crystal & space group & case & functional & remark & energy relative to the Cmm2 order with 0% unlike pairs [meV/atom] \\
\hline
Hf-Zr-Sc-Nb compound Hf$_{2}$ZrScNb$_{4}$ & Cmm2 & Cmm2 ordering, 67% unlike pairs & HSE06 & doubtful: it includes the strain energy of another functional's geometry & 2.420 \\